Compound; Symmetry; System; Method; Remark; Result
gas-phase reaction FeCpH(CO)2 → FeCpH(CO) + CO; -; -; a collision-limit estimate on PBE0-D3(BJ); not checked against measurements; "log10 of an upper bound on the high-pressure rate constant in s⁻¹ at 200 °C 0.6; log10 of an upper bound on the high-pressure rate constant in s⁻¹ at 300 °C 3.9; log10 of an upper bound on the high-pressure rate constant in s⁻¹ at 400 °C 6.2"
interstitial O in amorphous In-Ga-Zn oxide (In:Ga:Zn = 2:3:1); -; charge -2, as an oxide ion, with O bonded to Zn at 1.96 Å, In at 2.11 Å, In at 2.26 Å, In at 2.34 Å; r²SCAN; a learned potential made the glass; "wavenumber of the highest harmonic normal mode of the defect in a frozen host 520 cm^-1; Bader charge q_Bader of that O -1.28 e"
sapphire (Al₂O₃); -; ruthenium-for-aluminum substitution (RuAl), 1×10²⁰ cm⁻³ of defects in the -1 charge state, neglecting phonon-carrier scattering; PBEsol (partly with r2SCAN force constants) + T-matrix and Boltzmann transport; "the same calculation in r2SCAN missed its lab check on dopants that give free carriers; the defect's scattering is probably a little low"; "average phonon-defect relaxation rate 1/τ at 2 THz, force-constant change only 0.56 ns⁻¹; average phonon-defect relaxation rate 1/τ at 3 THz, force-constant change only 3.1 ns⁻¹; average phonon-defect relaxation rate 1/τ at 4 THz, force-constant change only 11 ns⁻¹; average phonon-defect relaxation rate 1/τ at 6 THz, force-constant change only 63 ns⁻¹; average phonon-defect relaxation rate 1/τ at 8 THz, force-constant change only 76 ns⁻¹; average phonon-defect relaxation rate 1/τ at 12 THz, force-constant change only 130 ns⁻¹"
monoclinic HfO₂; P2₁/c; defect pair of a tin-for-hafnium substitution and the oxygen vacancy (SnHf–VO), oxygen site having 3 hafnium neighbours, mean distance 2.08 Å, excess of spin-up over spin-down worth 1 μB at charge +1 and 0 μB at charge 0; r²SCAN; "one charge is never the lowest (negative U); this method missed its lab check"; "transition level ε(0/1+) measured from the VBM 2.00 eV; transition level ε(0/1+) measured down from the CBM 2.58 eV"
gas-phase reaction Ni(C2Me2)(CO)3 → Ni(CO)3 + butyne; -; C2Me2: 2-butyne, butyne: 2-butyne; a collision-limit estimate on r2SCAN-D4//PBE0-D3(BJ); not checked against measurements; "log10 of an upper bound on the high-pressure rate constant in s⁻¹ at 200 °C 9.2; log10 of an upper bound on the high-pressure rate constant in s⁻¹ at 300 °C 10.7; log10 of an upper bound on the high-pressure rate constant in s⁻¹ at 400 °C 11.7"
gaseous BHMe2; -; name: dimethylborane; CCSD(T)//ωB97X-D3(BJ); -; "vertical ionization energy 11.50 eV; ionization energy (adiabatic) 10.35 eV"
amorphous InGaZnO4 of low density (4.75 g/cm³); -; "O atom (bonded to 1 In and 2 Zn; 3.48 Å from the defect) at interstitial H (charge +1; as a hydroxyl; nearest metals In at 2.6 Å, In at 2.6 Å, In at 3.0 Å, Ga at 3.0 Å and Zn at 3.3 Å)"; r²SCAN; "not checked against measurements; a learned potential made the glass; without the cell's charged background, about 0.2 eV higher per unit of positive charge; with the core hole its sign may differ"; "initial-state O 1s core-level binding energy shift relative to the O average in the defect-free film -0.53 eV; O 1s BE shift (initial state only, same atom, defective minus pristine) 0.22 eV"
the gas-phase dissociative electron attachment e⁻ + BH(OH2) → B(OH2) + H⁻; -; -; ωB97M-V//ωB97X-D3(BJ); "not checked against measurements; a structure keeps a stray imaginary mode; the neutral has a lower form"; thermodynamic threshold (T = 0 K) 2.89 eV
In-Ga-Zn oxide (amorphous, 1:1:4 metal atomic ratio); -; "O atom (bonded to 4 Zn; 3.22 Å from the defect) at an O vacancy (charge 0; the missing O was bonded to 1 In, 1 Ga and 2 Zn; nearest metals Ga at 1.6 Å, Zn at 1.7 Å, In at 2.4 Å, Zn at 2.6 Å and Zn at 3.3 Å)"; r²SCAN; "such values missed their lab check; a learned potential made the glass"; "¹⁷O quadrupole coupling constant (C_Q) -2.67 MHz; quadrupolar asymmetry 0.44"
gas-phase dissociative electron attachment e⁻ + GaCl(NEtMe) → Ga(NEtMe) + Cl⁻; -; -; ωB97M-V//ωB97X-D3(BJ); not checked against measurements; thermodynamic threshold (T = 0 K) -1.15 eV
Ru(0001) with one fcc-bound H atom per top-layer Ru atom; -; "C atom (bonded to 2 H and 2 C; one of 2 alike) of intact adsorbed BuNH2, adsorbed at a surface density of 0.99 × 10¹⁴ per cm²"; PBEsol ΔSCF on r2SCAN+rVV10 geometries; "its lab check passed, but had no case like this; the hole is probably overscreened in this small cell"; Fermi-referenced C 1s XPS binding energy calibrated to a single measured peak 284.84 eV
IrSi(011) surface step from IrCl₂* + H* to IrCl* + HCl* (terminating layer Si, crystal axes b < a < c); -; -; rev-vdW-DF2; this method missed its lab check; barrier height from the separately adsorbed reactants 1.17 eV
bare (100) face of TiN vs. amorphous SiO₂ with 4.1 OH per nm²; -; "initial uptake of (cyclopentadienyl)indium after the inhibitor (dimethylamino)trimethylsilane (100 Pa; a full layer wherever it stays), precursor supplied at 10 Pa"; transition-state theory on r2SCAN+rVV10 (no better than guessing on published processes); "this method missed its lab check on sticking probabilities; first steps on ideal surfaces, not a film's selectivity; one patch of a glass that a learned potential made; the limits are for a further step that takes 1 s or no time; the reference surface relaxed to a lower form; the slab has a lower form; this approach missed its lab check on selectivity; uptake on SiO2 may be too high; uptake on TiN(100) may be too low"; "lower bound of log10 of the TiN(100)-to-SiO₂ uptake-rate ratio at 150 °C 13.9; lower bound of log10 of the TiN(100)-to-SiO₂ uptake-rate ratio at 250 °C 8.8; upper limit of log10 of the uptake rate on TiN(100) over that on SiO₂ at 150 °C 15.6; upper limit of log10 of the uptake rate on TiN(100) over that on SiO₂ at 250 °C 12.7"
gas-phase reaction AlH2Cp → AlH + CpH; -; -; PBE0-D3(BJ); a bond opens before this saddle, over an unknown barrier; "abs(ν_imag) at the TS 737 cm^-1; Al-C bond length in the transition state (breaking bond) 2.375 Å; Al-H bond length in the transition state (breaking bond) 1.777 Å; TS C···H distance (bond formation) 1.371 Å"
amorphous SiO2 with 4.1 OH per nm²; -; "reaction O-H* + HfCl4 → O-HfCl3* + HCl at a full inhibitor layer of acetic acid (bound by AcOH + OH* → C2H3O2* + H2O; 3.4 per nm²), 1.45 nm² cell"; ωB97M-V//r2SCAN+rVV10; "not checked against measurements; one patch of a glass that a learned potential made; the slab has a lower form"; "apparent activation energy relative to the separated reactants -0.24 eV; reaction barrier from the adsorbed state 1.21 eV; ΔE‡ shift of the TS level by the inhibitor (inhibited − uninhibited, best site on each) 0.47 eV; ΔE_r for non-interacting reactants going to non-interacting products -0.39 eV"
In-Ga-Zn oxide (amorphous, 1:1:2 metal atomic ratio); -; O atom (bonded to 1 In, 1 Ga and 2 Zn at 1.85 to 2.21 Å), sample 1, generated by quenching, no defect introduced; r2SCAN with semicore states; "such values missed their lab check; a learned potential made the glass"; ¹⁷O quadrupole coupling constant (C_Q) 3.58 MHz
HfCl₄ on the bare nickel (111) surface; -; 1.20 intact molecules per nm²; vdW-DF2; the same calculation in r2SCAN+rVV10 missed its lab check; E_ad (negative values indicate attraction to the surface) -0.80 eV
mono-F-terminated Si(100)-(2×1) (one F bonded to each dimer atom); -; "etch step (*Ge)(*Si)SiF2 + HF(g) → (*Si)SiF3 + *GeH (HF breaking the Si-Ge back bond; once the site has reacted with 1 F2; Ge in place of one of the site's Si neighbours), surface unit cell of 1.18 nm²"; transition-state theory on ωB97M-V//r2SCAN+rVV10; r2SCAN+rVV10 missed its lab check on barriers; "log10 r (r in s⁻¹ per free site) from the gas phase at 1 Torr, 25 °C -16.7; log10 r (r in s⁻¹ per free site) from the gas phase at 1 Torr, 250 °C -8.4; log10 r (r in s⁻¹ per free site) from the gas phase at 1 Torr, 600 °C -3.9; lg(k/s⁻¹) at 25 °C, reactant already adsorbed -12.3; lg(k/s⁻¹) at 250 °C, reactant already adsorbed -1.9; lg(k/s⁻¹) at 600 °C, reactant already adsorbed 3.7"
fluorinated wurtzite ZnO(10-10), with 11.9 F per nm²; -; "C atom (in CHO2; bonded to H and 2 O) of reacted HCOOH (split into CHO2 (on Zn) and H (on O)), adsorbed at a surface density of 0.75 × 10¹⁴ per cm²"; r2SCAN on r2SCAN+rVV10 geometries; "the surface is metastable, as it has a lower form; other products may be lower"; ground-state partial charge on C from Bader analysis 1.65 e
B-Ta₂O₅; -; molybdenum interstitial defect (Moᵢ), under the most favourable growth conditions for the dopant, Δμ_Mo = 0 eV relative to the elemental phase; r2SCAN with HSE06 band edges; "a lower state may be missing; not checked against measurements"; "defect formation energy of the +3 charge state for E_F at the valence band edge -8.24 eV; defect formation energy of the +2 charge state for E_F at the valence band edge -4.95 eV; defect formation energy of the +1 charge state for E_F at the valence band edge -1.59 eV; defect formation energy of the 0 charge state for E_F at the valence band edge 2.03 eV"
anatase TiO₂ supercell of 12 formula units with 2 Ti replaced by B and 1 O vacancy; -; lowest-energy configuration found, zero stress, space group P1, axes of the ideal anatase cell with a ≤ b; PBEsol; "the same calculation in r2SCAN+rVV10 missed its lab check; the cell is polar, so this may be a frozen ferroelectric's response"; "ω_soft (E ∥ a) 271 cm^-1; soft TO mode frequency for E ∥ b 253 cm^-1; soft-mode frequency ω_s in the c direction 309 cm^-1; fractional soft-mode contribution to ε_ion along a 0.08; fractional soft-mode contribution to ε_ion along b 0.10; soft-mode fraction of the ionic dielectric constant along c 0.08"
orthorhombic ZrSi₂; Cmcm; zirconium-on-silicon antisite defect (ZrSi), 4-fold Wyckoff position with m2m site symmetry, lowest form of this kind found; RPBE + dilute-defect thermodynamics with r2SCAN vibrations; not checked against measurements; "log₁₀ of the thermal-equilibrium defect concentration per lattice site at 400 °C at exact stoichiometry -25.8; log10 of the equilibrium defect concentration per lattice site at 400 °C with 0.2 at.% excess Si -33.4; log10 of the equilibrium defect concentration per lattice site at 400 °C with 0.2 at.% excess Zr -10.4"
monoclinic SrAs₃; C2/m; r²SCAN geometry, cell setting with c < b < a; r²SCAN; "without dispersion, so weakly bound layers or chains may lie too far apart; its Fermi surface is small, so slight doping could change this greatly"; ⟨v_F⟩ 3.47 ×10⁵ m/s
In-Ga-Zn oxide (amorphous, 4:1:1 metal atomic ratio); -; "In atom (with a share of the trapped electrons; neighbours O at 2.07, 2.21, 2.24 and 2.33 Å; nearest metal In at 2.84 Å; 2.47 Å from the defect) at interstitial H (charge -1; as a hydroxyl; nearest metals In at 2.4 Å, In at 2.5 Å, In at 2.8 Å, In at 2.9 Å and In at 2.9 Å)"; HSE06 ΔSCF on r2SCAN geometries; "not checked against measurements; a learned potential made the glass; it may ionize in a larger cell; metals trap two of the electrons, and in HSE06 such forms are almost never as stable as charge +1; includes a lasting rearrangement of the glass; without the cell's charged background, about 0.2 eV higher per unit of positive charge"; core-electron binding energy shift ΔCEBE of In 3d from the In mean in the defect-free film -0.46 eV